Simulation summary

Task: estimate the hybrid DFT (HSE06) result for Pb3SI3Br [#11].
Answer: calculated minimum vertical gap between the valence and conduction bands 2.73 eV, calculated SOC-corrected band gap 2.15 eV and calculated spin-orbit-corrected direct band-gap energy 2.23 eV